{"compound": "interstitial C near the interface of SiO2 on Si(001) (model 2)", "system": "1.3 Å into the Si from interface 1, bonded to 3 Si at charge +1, bonded to 3 Si at charge -2, Fermi level at the VBM of Si, against graphite", "method": "DFT (r2SCAN)", "remark": "one site in one model; includes a wider rearrangement of the stack; the defect moves or rebonds away from this site; not checked against measurements", "defect formation energy in charge state +1 [eV]": 2.30}
{"compound": "CH3OH* → CH3O* + H* on Ir(111) already carrying 9.7 × 10¹⁴ O adatoms/cm²", "system": "surface cell area 1.03 nm²", "method": "harmonic transition-state theory on rev-vdW-DF2", "remark": "this method missed its lab check on clean surfaces' barriers; the layer rearranges into a higher form than its reference, and a lower one may exist; the barrier may be too high, as the path starts above the reactants' lowest state; the search may have missed a lower arrangement of the layer", "base-10 logarithm of the forward reaction rate constant in s⁻¹ at 200 °C": -0.2, "base-10 logarithm of the forward reaction rate constant in s⁻¹ at 300 °C": 2.0, "base-10 logarithm of the forward reaction rate constant in s⁻¹ at 400 °C": 3.6, "log₁₀(k_−1/s⁻¹), reverse step, per site with θ = 1 for each reacting adsorbate, T = 300 °C": 9.9}